According to HISS, Mg on the Ga site next to a missing Ga atom (Mg_Ga–v_Ga) in monoclinic gallium oxide (on a 4-coordinated Ga (⟨Ga–O⟩ = 1.84 Å) and a 6-coordinated Ga (⟨Ga–O⟩ = 2.00 Å), M = 1 μB (q = +1) and 2 μB (q = 0), metastable structure at q = +1, 0) (remark: the same atoms are lower as another defect; may be a broken-symmetry spin state; one charge is never the lowest (negative U); the pair isn't bound at some charges; such values missed their lab check) has a vertical emission energy if radiative (electron capture at charge +1) of 2.25 eV and a vertical photoionization energy (electron release from charge 0) of 5.02 eV. At the PBEsol ΔSCF on r2SCAN+rVV10 geometries level, a surface O atom (bonded to 3 Hf; 3.2 Å below the adsorbate-free surface's top heavy atom; one of 2 alike) beside intact adsorbed Ta(NMe2)5 on HfO2(-111) (monoclinic, fluorinated, F coverage 18.3 nm⁻²) (surface concentration Γ = 0.76 nm⁻²) (remark: its lab check passed, but had no case like this; the surface is metastable, as it has a lower form; a bond of the surface opens) shows a core-level O 1s binding energy (from the vacuum level of the adsorbate-free surface, calibrated to one measured line) of 537.58 eV and a core-level O 1s binding-energy shift (relative to the substrate's own line) of -0.25 eV. According to DD-RSH-CAM, P in an interstitial position (P_i) in ceria (CeO2) (Fm-3m) (remark: a lower state may be missing; an unsure finite-size correction; this method missed its lab check on levels) has a zero phonon line (hole capture at charge +4) of 3.06 eV, a relaxation energy (hole capture at charge +4) of 1.27 eV, a mean phonon energy (hole capture at charge +4) of 64 meV, a lower bound on the Huang Rhys factor (hole capture at charge +4) of 19.8, a classical barrier to nonradiative capture (hole capture at charge +4) of 0.63 eV and an emission peak if radiative (hole capture at charge +4) of 1.79 eV. According to r2SCAN, an In atom (bonded to 6 O; 3.51 Å from the defect) at an O vacancy holding two H (charge +2; as one H on metal and a hydroxyl; the missing O was bonded to 2 In and 2 Ga; nearest metals Ga at 1.7 Å, In at 2.3 Å, In at 2.4 Å, Ga at 2.6 Å and In at 3.5 Å) in a-InGaZnO (In:Ga:Zn = 3:2:1) (remark: not checked against measurements; a learned potential made the glass; without the cell's charged background, about 0.2 eV higher per unit of positive charge; with the core hole its sign may differ) has an initial-state In 1s binding-energy shift (relative to its element's mean in the defect-free film) of -0.32 eV and an initial-state In 1s binding-energy shift (relative to the same atom without the defect) of 0.05 eV. At the rev-vdW-DF2 level, an ordered monolayer of the carboxylic acid C7H5F9O2 (R-COOH → RCOO* + H*, R = 1H,1H,2H,2H-perfluorohexyl, H* on a surface anion) on clean monoclinic WO3(001) (1.84 molecules/nm², 1 per cell) (remark: this kind of calculation missed its lab check; such tilts were far too large; protons moved, so the layer isn't quite the equation's product) shows a tilt of the tails from the surface normal of 68 degrees. According to PBEsol, the band of the Si-Cl stretch of Cl bonded to Si (2 modes per cell) at the reacting site after the step SiH2Cl2(g) → SiH2Cl* + Cl* (at two neighbouring top atoms (bare Si and bare Si)) on Si(111) slab with H atoms on the remaining surface sites (supercell cross-section 1.2 nm²) (remark: not checked against measurements; the product may have lower forms; rough, from few k-points) has an infrared intensity (per cell, summed over both in-plane directions) of 49 km/mol. At the RPBE level, PtAl2 (Fm-3m) (fluorite-type structure, in biaxial tension in (111), equal strains in the plane, free along its normal) (remark: past the first instability in r2SCAN) shows a mean in-plane true stress (at 20% biaxial strain) of 19.8 GPa and a mean in-plane true stress (at 22% biaxial strain) of 14.4 GPa. According to HSE06, K on the Cd site (K_Cd) in zinc-blende cadmium sulfide (remark: a charge may not be stable; not checked against measurements) has a highest stable charge of 2 e. At the transition-state theory on rev-vdW-DF2//r2SCAN+rVV10 level, the reaction S-H* + WF6 → S-WF5* + HF (first ligand exchange) on Ge(100)-(2×1) with each dimer carrying SH on one atom and H on the other, SH always on the same side of the row (periodic surface cell, 1.28 nm²) (remark: r2SCAN+rVV10 missed its lab check on barriers) shows a log10 of the rate constant of crossing the barrier in s⁻¹ (from the adsorbed state, 300 °C) of 2.4 and a log10 of the rate constant of crossing the barrier in s⁻¹ (from the adsorbed state, 400 °C) of 3.6. At the RPBE ΔSCF on r2SCAN+rVV10 geometries level, an O atom (in ClMoO2; bonded to Mo, and to Mo of the surface) of the adsorbed product of the step MoO2Cl2 → MoO2Cl* + Cl* on Mo(110), with half a layer of O in threefold hollows (2×1) (coverage 0.89 per nm²) (remark: not checked against measurements; the product may have lower forms) shows a core-level O 1s binding-energy shift (relative to O bonded to Mo in gaseous MoO2Cl2, after adding the adsorbate-free surface's work function) of -3.19 eV. According to PBEsol on r2SCAN geometries, interstitial Rh in amorphous Ga2O3 (net charge +2, Fermi energy at midgap, cell average over ground-state sites) (remark: not checked against measurements; a learned potential made the glass) has a solution energy (against bulk Rh) of 0.75 eV and a solution energy (against a free Rh atom) of -5.92 eV. At the LAK on r2SCAN geometries level, an In atom (bonded to 4 O and 1 H; to 5 O without the defect; 2.01 Å from the defect) at an O vacancy holding two H (charge +2; as one H on metal and a hydroxyl; the missing O was bonded to 3 In and 1 Ga; nearest metals In at 2.0 Å, In at 2.2 Å, Ga at 2.4 Å, In at 2.8 Å and In at 3.8 Å) in amorphous In-Ga oxide (In:Ga = 1:1) (remark: such values missed their lab check, which had only other elements; a learned potential made the glass) shows a quadrupole coupling C_Q of ¹¹⁵In of 174 MHz. At the harmonic transition-state theory on rev-vdW-DF2 level, the dissociation step *Hf(NH)F3 → *HfF3 + *NH on the (100) facet of HfN terminated by both Hf and N (remark: this method missed its lab check on barriers) shows a log10 of the forward rate constant in s⁻¹ (200 °C) of -11.3, a log10 of the forward rate constant in s⁻¹ (300 °C) of -6.9, a log10 of the forward rate constant in s⁻¹ (400 °C) of -3.8 and a log10 of the backward rate constant in s⁻¹ (300 °C, per site at unit coverages) of 8.7. According to LAK ΔSCF on r2SCAN geometries, an In atom (with a share of the trapped electrons; neighbours O at 2.10, 2.20, 2.33 and 2.42 Å; nearest metal In at 2.78 Å; 1.88 Å from the defect) at an O vacancy (charge 0; the missing O was bonded to 3 In and 1 Ga; nearest metals In at 1.9 Å, In at 2.1 Å, In at 2.3 Å, Ga at 2.9 Å and Zn at 3.3 Å) in a-InGaZnO (In:Ga:Zn = 3:1:2) (remark: not checked against measurements; a learned potential made the glass) has a core-level In 3d binding-energy shift (relative to its element's mean in the defect-free film) of -0.27 eV. At the r2SCAN+rVV10 level, the etch step (*N)2SiF2 + HF(g) + HF(g) → (*N)SiF3 + *NH + HF(g) (HF breaking the Si-N back bond, with a second HF as the proton's relay; once the site has reacted with 1 HF) on a-Si3N4 surface model with 4.3 NH2 sites and 4.3 NH sites per nm² (1.16 nm² slab cell, reaction at the Si with starting bonds of 1.59 and 1.61 Å to F and 1.73 and 1.75 Å to N, of which the 1.73 Å one is cleaved) (remark: a proton is already shared or passed in the adsorbed state; one patch of a glass that a learned potential made; one site of one small amorphous model; the surface is metastable, as it has a lower form) shows a zero-point correction to the activation barrier (from the adsorbed state) of 0.02 eV and a zero-point correction to the co-adsorption energy of both molecules before reaction of 0.13 eV. At the r2SCAN+rVV10 level, SiMeCl3 adsorbed on bare monoclinic ZrO2(-111) (molecularly adsorbed at 0.75 per nm²) (remark: at best metastable, as a reacted form is lower in r2SCAN+rVV10) shows a net Bader charge on the adsorbate of 0.08 e and a vacuum level shift on adsorption of 0.85 eV.